Computed values

DFT-r2SCAN gives an Os_Al center in wurtzite AlN [#186] (N↑ − N↓ equivalent to 2 μB at q = +3 and 1 μB at q = +2) a mass-weighted displacement ΔQ between the charge states (+3/+2) of 1.77 amu^½ Å and a largest displacement of an atom between the charge states (+3/+2) of 0.11 Å.
DD-r2SCAN gives a Nb_Mg center in periclase (MgO) (N↑ − N↓ equivalent to 1 μB at q = +2 and 2 μB at q = +1) a mass-weighted displacement ΔQ between the charge states (+2/+1) of 1.11 amu^½ Å and a largest displacement of an atom between the charge states (+2/+1) of 0.12 Å.
DD-r2SCAN predicts that the B_C–Mg_Si pair in 4H-CSi (at the h site of Si and the k site of C, spin moment 1 μB in charge state 0 and 0 μB in charge state -1) (remark: one charge is never the lowest (negative U)) has a mass-weighted displacement ΔQ between the charge states (0/-1) of 0.80 amu^½ Å and a largest displacement of an atom between the charge states (0/-1) of 0.08 Å.
HISS predicts that an Oᵢ center in monoclinic O₂Zr (N↑ − N↓ equivalent to 1 μB at q = +1 and 0 μB at q = 0) (remark: one charge is never the lowest (negative U)) has a mass-weighted displacement ΔQ between the charge states (+1/0) of 5.73 amu^½ Å and a largest displacement of an atom between the charge states (+1/0) of 0.87 Å.
HISS gives Ta on Hf's site next to interstitial H in monoclinic HfO2 [P21/c] (net spin 1 μB at charge +1 and 0 μB at charge 0, in a metastable form at charge +1) (remark: one charge is never the lowest (negative U)) a mass-weighted displacement ΔQ between the charge states (+1/0) of 5.10 amu^½ Å and a largest displacement of an atom between the charge states (+1/0) of 1.08 Å.
DFT-r2SCAN gives a Mo_Cd center in zinc-blende CdTe (N↑ − N↓ equivalent to 3 μB at q = +1 and 4 μB at q = 0) a mass-weighted displacement ΔQ between the charge states (+1/0) of 6.11 amu^½ Å and a largest displacement of an atom between the charge states (+1/0) of 0.23 Å.
HISS gives the C_N–v_N pair in β-N₄Si₃ (N sites: CN = 3 to Si, d_avg = 1.73 Å, and CN = 3 to Si, d_avg = 1.74 Å, M = 0 μB (q = 0), 1 μB (q = -1)) a mass-weighted displacement ΔQ between the charge states (0/-1) of 4.47 amu^½ Å and a largest displacement of an atom between the charge states (0/-1) of 0.65 Å.
HISS gives a vacancy of Ti in anatase TiO2 [I41/amd] (net spin 0 μB at charge -2 and 1 μB at charge -3, in a metastable form at charge -2) (remark: one charge is never the lowest (negative U)) a mass-weighted displacement ΔQ between the charge states (-2/-3) of 5.26 amu^½ Å and a largest displacement of an atom between the charge states (-2/-3) of 1.10 Å.
HISS predicts that Sr on La's site in hexagonal La2O3 [P-3m1] (net spin 1 μB at charge 0 and 0 μB at charge -1) (remark: the same atoms are lower as another defect) has a mass-weighted displacement ΔQ between the charge states (0/-1) of 3.66 amu^½ Å and a largest displacement of an atom between the charge states (0/-1) of 0.12 Å.
HISS gives a Zn_C center in diamond (C) (N↑ − N↓ equivalent to 2 μB at q = 0 and 1 μB at q = -1) (remark: the spin is unsure) a mass-weighted displacement ΔQ between the charge states (0/-1) of 0.57 amu^½ Å and a largest displacement of an atom between the charge states (0/-1) of 0.05 Å.
HISS gives C on Si's site next to a vacancy of O in α-quartz SiO2 [P3221] (net spin 0 μB at charge +2 and 1 μB at charge +1, in a metastable form at charge +1) (remark: one charge is never the lowest (negative U); an unsure charge correction) a mass-weighted displacement ΔQ between the charge states (+2/+1) of 2.56 amu^½ Å and a largest displacement of an atom between the charge states (+2/+1) of 0.37 Å.
DFT-HSE06 gives a Zn_Sn center in rutile O₂Sn [#136] (N↑ − N↓ equivalent to 1 μB at q = -1 and 0 μB at q = -2) a mass-weighted displacement ΔQ between the charge states (-1/-2) of 3.22 amu^½ Å and a largest displacement of an atom between the charge states (-1/-2) of 0.17 Å.
DFT-r2SCAN gives a Taᵢ center in hexagonal GaN (spin state with total moment 1 μB for defect charge +2 and 0 μB for defect charge +1, metastable form of the defect at charge +2) (remark: the same atoms are lower as another defect) a mass-weighted displacement ΔQ between the charge states (+2/+1) of 6.25 amu^½ Å and a largest displacement of an atom between the charge states (+2/+1) of 0.42 Å.
DFT-HSE06 predicts that the Li_Zn–Li_Zn pair in GaInO₄Zn [#10] (cation-ordered cell, M = 1 μB at charge +1, M = 0 μB at charge 0) has a mass-weighted displacement ΔQ between the charge states (+1/0) of 4.08 amu^½ Å and a largest displacement of an atom between the charge states (+1/0) of 0.28 Å.
DFT-HSE06 gives the C_O–Hᵢ pair in corundum (Al₂O₃) (N↑ − N↓ equivalent to 1 μB at q = -2 and 0 μB at q = -3) (remark: one charge is never the lowest (negative U); the pair isn't bound at some charges) a mass-weighted displacement ΔQ between the charge states (-2/-3) of 2.67 amu^½ Å and a largest displacement of an atom between the charge states (-2/-3) of 0.30 Å.
HISS predicts that a C_O center in HfO₄Zr [#7] (Hf2Zr2-coordinated O site (⟨d⟩ 2.19 Å), then after e⁻ capture a Hf2Zr2-coordinated O site (⟨d⟩ 2.19 Å), net magnetization 0 μB at charge +4, 1 μB at charge +3, charge +3 in a metastable form) (remark: it has rearranged away from the named sites) has a mass-weighted displacement ΔQ between the charge states (+4/+3) of 4.52 amu^½ Å and a largest displacement of an atom between the charge states (+4/+3) of 0.30 Å.
DFT-r2SCAN gives N on O's site in rhombohedral LaAlO3 [R-3c] (net spin 1 μB at charge 0 and 0 μB at charge -1) a mass-weighted displacement ΔQ between the charge states (0/-1) of 2.41 amu^½ Å and a largest displacement of an atom between the charge states (0/-1) of 0.11 Å.
DFT-HSE06 predicts that an N vacancy near the interface of amorphous Al2O3 on amorphous Si3N4 (3.1 Å into the amorphous Si3N4 from interface 2, at a site bonded to 3 Si) (remark: one site in one model; the glass itself may hold the carrier; not converged with the cell's size; this method missed its lab check; includes rebonding) has a mass-weighted displacement ΔQ between the charge states (+3/+1) of 7.5 amu^½ Å.
DFT-HSE06 gives interstitial H near the interface of Al2SiO5 on GaN(0001) (5.1 Å into the GaN from interface 2, the N face, (000-1), of GaN against Al2SiO5, bonded to 1 N at charge +1, bonded to 3 Ga at charge -1) (remark: one site in one model; this method missed its lab check; includes rebonding) a mass-weighted displacement ΔQ between the charge states (+1/-1) of 10.0 amu^½ Å.
DFT-HSE06 gives the Se_Si–Niᵢ pair in diamond cubic Si [#227] (N↑ − N↓ equivalent to 0 μB at q = +2 and 1 μB at q = +1) a mass-weighted displacement ΔQ between the charge states (+2/+1) of 1.24 amu^½ Å and a largest displacement of an atom between the charge states (+2/+1) of 0.14 Å.
DFT-r2SCAN gives the C_As–v_As pair in zinc-blende AsGa (N↑ − N↓ equivalent to 1 μB at q = +1 and 0 μB at q = 0) (remark: one charge is never the lowest (negative U); one charge would lose its carrier to a band) a mass-weighted displacement ΔQ between the charge states (+1/0) of 9.06 amu^½ Å and a largest displacement of an atom between the charge states (+1/0) of 0.76 Å.
DD-r2SCAN gives the Mg_In–v_In pair in c-In₂O₃ (In sites: CN = 6 to O, d_avg = 2.18 Å, and CN = 6 to O, d_avg = 2.19 Å, M = 3 μB (q = +1), 2 μB (q = 0)) (remark: the same atoms are lower as another defect) a mass-weighted displacement ΔQ between the charge states (+1/0) of 3.06 amu^½ Å and a largest displacement of an atom between the charge states (+1/0) of 0.17 Å.
DD-r2SCAN gives Hf on Ga's site next to a vacancy of Ga in beta-Ga2O3 [C2/m] (on the Ga site with 4 O neighbours at a mean 1.84 Å and the Ga site with 4 O neighbours at a mean 1.84 Å, net spin 1 μB at charge -1 and 0 μB at charge -2, in a metastable form at charge -1) (remark: it has rearranged away from the named sites; one charge is never the lowest (negative U)) a mass-weighted displacement ΔQ between the charge states (-1/-2) of 2.71 amu^½ Å and a largest displacement of an atom between the charge states (-1/-2) of 0.15 Å.